Task: estimate the DFT (PBEsol) result for Al2InGa3PAs5 (space group R3).
Answer: conduction-band effective mass 0.06 mₑ

Task: estimate the HSE06 hybrid DFT result for triclinic SbAsN2O2 (space group P1).
Answer: conduction-band effective mass 0.49 mₑ

Task: estimate the DFT (PBEsol) result for orthorhombic Bi2S2Se (space group Immm) (remark: doubtful).
Answer: conduction-band effective mass 0.16 mₑ

Task: estimate the DFT (PBEsol) result for HgAl2Te2Se2 (space group P1).
Answer: conduction-band effective mass 0.15 mₑ

Task: estimate the HISS result for trigonal AlGeTe3 (space group P-31m).
Answer: conduction-band effective mass 0.40 mₑ

Q: What does r²SCAN+rVV10 give for Pb3GeSe4 (space group Pm) (remark: doubtful)?
A: The conduction-band effective mass is 0.50 mₑ.

Task: estimate the SCAN result for HfMoO5 (space group Pm).
Answer: conduction-band effective mass 1.00 mₑ

Q: What does DFT (PBEsol) give for monoclinic ZrHf2Ba2O8 (space group C2/m)?
A: The conduction-band effective mass is 1.24 mₑ.

Q: What does TASK give for cubic AlIrRuTi (space group F-43m)?
A: The conduction-band effective mass is 0.29 mₑ.

Task: estimate the DFT (PBEsol) result for LaYAl2O6 (space group Imm2).
Answer: conduction-band effective mass 0.78 mₑ

Q: What does r2SCAN meta-GGA give for tetragonal Hg3SnS4 (space group I-42m)?
A: The conduction-band effective mass is 0.31 mₑ.

Task: estimate the rev-vdW-DF2 result for monoclinic TeSePtS6 (space group Cm) (remark: doubtful: it relaxed to a cell whose proportions differ from the given one's by over 8%).
Answer: conduction-band effective mass 0.35 mₑ

Task: estimate the r²SCAN+D3(BJ) result for a sheet of tetragonal BiOCl (space group P4/nmm) (1 layer).
Answer: conduction-band effective mass 0.29 mₑ

Task: estimate the DFT (PBEsol) result for Mg3Te2Se (space group Immm) (remark: doubtful).
Answer: conduction-band effective mass 0.23 mₑ

Task: estimate the rVV10 result for a two-dimensional (2D) nanosheet of monoclinic Bi4Sb2Se4Te5 (space group Cm) (1L nanosheet).
Answer: conduction-band effective mass 0.10 mₑ

Q: What does r2SCAN meta-GGA give for tetragonal ZnAgAsO4 (space group I-4)?
A: The conduction-band effective mass is 0.35 mₑ.